First-principles data

## orthorhombic Pb4CdS5(100) surface (Immm), slab thickness = 4.1 Å
HISS results
remark: doubtful: the cells may differ in a second way, such as a distortion that only some of them made, so their differences needn't come from the stated change
electron affinity χ: 2.87 eV

## monoclinic PtSn2Nb2S10 (Cm), two-dimensional (2D) nanosheet, 1L
rVV10 results
electron affinity χ: 5.83 eV

## tetragonal Cs2OsO2Cl4(100) surface (I4/mmm), slab thickness = 14.4 Å
SG4 results
electron affinity χ: 4.03 eV

## γ-PdCl2 (P2_1/c), two-dimensional (2D) nanosheet, 2L
rVV10 results
electron affinity χ: 5.85 eV

## HBiSe2O6 (Cmc21), sheet, 3 layers
HSE12 results
remark: doubtful
electron affinity χ: 2.32 eV

## tetragonal Sr4CaO5(001) surface (I4/m), slab thickness = 7.6 Å
LDA results
electron affinity χ: 1.49 eV

## trigonal Ba3Se2Po(10-10) surface (P-3m1), slab thickness = 12.3 Å
r²SCAN results
electron affinity χ: 2.47 eV

## orthorhombic TlMnCl3(010) surface (Pnma), slab thickness = 3.8 Å
PBEsol results
electron affinity χ: 3.85 eV

## double perovskite Sr2InNbO6(010) surface (P2_1/c), slab thickness = 8.6 Å
HSE06 results
electron affinity χ: 2.76 eV

## orthorhombic BaScAuTe3(110) surface (Cmcm), slab thickness = 8.3 Å
r²SCAN results
electron affinity χ: 3.26 eV

## Bi3SbS6, thin film exposing the (110) face, around 8 Å in thickness, indices relative to the ordered structure's axes, outermost S exchanged for O
PBEsol results
electron affinity χ: 3.81 eV

## NiAs-type MgTe (P63/mmc), (11-20) surface, 10.5 Å film
r²SCAN results
electron affinity χ: 3.95 eV

## orthorhombic TiVO4(010) surface (Pmc2_1), slab thickness = 8.7 Å
HSE06 results
electron affinity χ: 4.70 eV

## RbTiSe2, thin film exposing the (001) face, approximately 8 Å thick, indexed in the unit cell of the ordered structure
r²SCAN results
electron affinity χ: 3.89 eV

## ZnPS3 (P-1), sheet, 2 layers
rVV10 results
electron affinity χ: 3.84 eV

## orthorhombic AlBP2(100) surface (Pmn2_1), slab thickness = 8.6 Å
r²SCAN results
electron affinity χ: 3.85 eV